Computed values

- Sn4Se5S3 in Cm, +4.5% uniaxial strain along [001]: MACE-MPA-0+D3(BJ) (machine-learned potential) volume per atom 25.3 Å^3/atom
- ordered Hg0.75Zn0.25S0.75Se0.25 in Pm, No. 6: GGA-PBEsol calculated bandgap energy 0.00 eV